Calculated properties

Task: estimate the r2SCAN+rVV10 result for the band of the rock of CH3 bonded to N (mixed with the bend of CH bonded to two C and Hf; the 3rd highest in wavenumber of 3 such; 4 modes per cell) at the reacting site after the step O-H* + HfCp(NMe2)3 → O-Hf(C5H5)(NMe2)2* + HNMe2 on α-cristobalite SiO2(101) with 4.9 single silanols per nm² (1.6 nm² cell) (remark: not checked against measurements; the product may have lower forms).
Answer: infrared intensity (per cell, field normal to the surface) 22 km/mol

Task: estimate the DFT-PBEsol result for the band of the Ge-H stretch of GeH bonded to two Ge and two Si (one mode per cell) at the reacting site after the step GeH3* → GeH* + H2(g) (at two bonded surface atoms (Ge-GeH3 and Ge-H)) on (110)-oriented silicon with hydrogen surface termination outside the reaction site (A_cell = 1.3 nm²) (remark: not checked against measurements; the product may have lower forms).
Answer: infrared intensity (per cell, field normal to the surface) 3.6 km/mol